Simulation summary

non-crystalline In–Ga–Zn oxide with [In]:[Ga]:[Zn] = 10:1:1, O atom (bonded to 4 In; 2.99 Å from the defect) at interstitial H (charge -1; as H on metal; nearest metals Zn at 1.8 Å, In at 1.9 Å, In at 2.9 Å, In at 3.3 Å and In at 3.4 Å) / LAK on r2SCAN geometries (remark: such values missed their lab check; a learned potential made the glass; the structure isn't a minimum in HSE06; usually not the lowest form at this charge) / quadrupole coupling C_Q of ¹⁷O: -2.65 MHz